Computed values

Q: What does r²SCAN+rVV10 give for MgRh2Ni (space group I-4m2)?
A: The N(E) within ~0.2 eV of EF is 0.985 states/eV per atom and the average electron speed at the Fermi level is 2.188 10⁵ m/s.

Task: estimate the PBEsol result for the Mg2Pd (101) surface (space group I4/mcm) (slab thickness = 6.3 Å) (remark: doubtful).
Answer: N(E) within ~0.2 eV of EF 0.434 states/eV per atom